PBEsol on r2SCAN+rVV10 geometries run on free-standing (101) slab of tetragonal (P42/nmc) ZrO2 with 2 cation layers, indexed on a 3.6 × 3.6 × 5.2 Å cell, in-plane lattice relaxed, with areas as cut, bare (remark: not checked against measurements; the film left that phase as it relaxed, and what it became depends on the search) finished: excess energy per surface area (mean of both faces, relative to the crystal) = 0.781 J/m², energy relative to the bulk monoclinic (P21/c) phase = 633.0 meV per cation, magnitude of the difference between its faces' vacuum levels = 0.00 eV
HSE06 on r2SCAN+rVV10 geometries run on vacuum-separated Hf0.5Zr0.5O2 (001) slab containing 6 cation planes and constructed from the non-centrosymmetric orthorhombic structure (space group Pca2_1), polar axis c, Hf and Zr in alternate planes, 1×2 cell, with 1 × (OH⁻ added on the positive face and H⁺ added on the negative face) per 53 Å² cell (remark: not checked against measurements; includes the effect of the field from its faces' net charge) finished: excess energy per surface area (mean of both faces, relative to the crystal and free H2O at 0 K) = 1.391 J/m², energy relative to the bulk monoclinic (P21/c) phase and free H2O at 0 K = 449.8 meV per cation
r2SCAN on r2SCAN+rVV10 geometries run on vacuum-separated HfO2 (111) slab containing 5 cation planes and constructed from the non-centrosymmetric orthorhombic structure (space group Pca2_1), polar axis c, with 3 H2O taken up on each face per 45 Å² cell (remark: not checked against measurements; includes the effect of the field from its faces' net charge) finished: excess energy per surface area (mean of both faces, relative to the crystal and free H2O at 0 K) = 0.067 J/m², energy relative to the bulk monoclinic (P21/c) phase and free H2O at 0 K = 80.5 meV per cation